DFT results

Compound, Space group, System, Method, Remark, E_vac − EF [eV], measured
Nb₂S₃Te, Pmn2₁, "2D form, 3-layer-thick film", r2SCAN, doubtful, 5.89, -
C49 TiSi2, Cmcm, "(001) surface, 3.6 Å film", PBEsol, -, 4.39, TiSi2 (Fddd): work function 4 eV
NaCl-type YSb (001), -, 9.2 Å thick, PBEsol, -, 3.95, -
TiNbSi2, Immm, "(010) surface, 6.7 Å film", rev-vdW-DF2, -, 4.09, -